crystal; symmetry; system; method; remark; E_surf [J/m2]
ZrGaAlSi; I-4m2; (110) surface; r²SCAN; -; 1.22
Cs2CuAsSe4; I-4; (301) surface; r²SCAN; -; 0.23
chalcopyrite AGSe; I-42d; (102) surface; r²SCAN; -; 0.38
ScNbFeAl3; R-3m; (01-18) surface; r²SCAN; -; 1.95
Co3BeAl2; P-3m1; (01-11) surface, treated as non-magnetic; r²SCAN; -; 3.08
La2BC; P21/m; (10-2) surface; r²SCAN; -; 0.72
AgBiCu15Ga8Al7Te32; P1; (10-1) surface; r²SCAN; -; 0.37
Na2Mo3Te4; P-1; (010) surface; r2SCAN+rVV10; -; 0.41
ZrVZn4; F-43m; (111) surface; r²SCAN; -; 1.66
Fe4Pd4B; I4/mmm; (110) surface; r²SCAN; -; 1.70
HoWO4Br; P-1; (1-20) surface; r²SCAN; -; 0.43
CuNiSc4S8; F-43m; (311) surface; r²SCAN; -; 0.70
Mg5Bi2Te2; P42/nmc; (201) surface; r2SCAN+rVV10; -; 0.55
BiTi6S13Cl; R3; (0001) surface; r2SCAN+rVV10; -; 0.10
Y2Zn3; Cmcm; (010) surface; r²SCAN; -; 0.92
Lu2RuAl3; P63/mmc; (21-30) surface; r²SCAN; -; 1.61
KB5C; P4mm; (001) surface; r²SCAN; may be polar; 2.31
C15 NbCo2; Fd-3m; (210) surface; r²SCAN; -; 2.83
Co4Ge3As; Pm; (10-1) surface; r²SCAN; -; 1.63
SiNH; R3m; (11-20) surface; r2SCAN+rVV10; -; 1.14
Gd4IrTe3; I-43m; (100) surface; r2SCAN+rVV10; -; 0.71
Mg26AlSbSe26; F-43m; (331) surface; r²SCAN; may be polar; 0.66
YPt2Cu7Au3; Imm2; (130) surface; r²SCAN; -; 1.40
Ba2BiGaO6; Fm-3m; (100) surface; r2SCAN+rVV10; -; 1.26
Ba3P2Te6; R-3c; (0001) surface; r²SCAN; -; 0.18
TiVN; I-4m2; (100) surface; r²SCAN; -; 1.92
ErPt6Ga3; R-3c; (0001) surface, alternative termination; r²SCAN; -; 1.15
Ag3Ge2Si3P6; I-43m; (110) surface; r²SCAN; -; 1.02
Ni5PtZn2; P-4m2; (112) surface; r²SCAN; -; 1.74
Sr2Zn3O5; Immm; (105) surface; r²SCAN; -; 0.86
MgPd4; Cmmm; (001) surface; r²SCAN; -; 1.61
Ti2TaNbC4; I-4m2; (001) surface; PBEsol; -; 1.80